Simulation summary

optB88-vdW//rev-vdW-DF2 predicts that the reaction MoCp2Cl2* → Mo(cyclo[CCHCHCHCH])CpCl2* + H* on Mo(110) precovered with 9.1 CO per nm² (supercell area of 1.75 nm²) (remark: the same calculation in rev-vdW-DF2 missed its lab check on clean surfaces' barriers; any barrier to entering the layer is left out) has an ETS − E(gas-phase reactant) of -0.93 eV. RPBE//rev-vdW-DF2 predicts that CH3CH2OH* dissociation into CH2CH2OH* + H* on the Ru(0001) surface at an acac coverage of 2.5 nm⁻² (1.59 nm² cell, acac: acetylacetonate) (remark: any barrier to entering the layer is left out) has an ETS − E(gas-phase reactant) of 1.27 eV.